Computed values

Q: What does ωB97X-D3(BJ) give for the gas-phase silylation InF3 + Si2Cl6 → In(SiCl3)F2 + SiCl3F?
A: The In-F distance (reacting bond in the first reactant) is 1.92 Å, the In-F Mayer bond order (reacting bond in the first reactant) is 0.91, the Hirshfeld charge on the In in the first reactant is 0.99 e, the Si-Si distance (reacting bond in the second reactant) is 2.31 Å, the Si-Si Mayer bond order (reacting bond in the second reactant) is 0.90 and the Hirshfeld charge on the Si at the reaction site in the second reactant is 0.24 e.